| crystal | symmetry | theory | cell volume per atom [Å^3/atom] |
|---|---|---|---|
| Sr6N2BiAs | Fm-3m, No. 225 | PBEsol | 26.8 |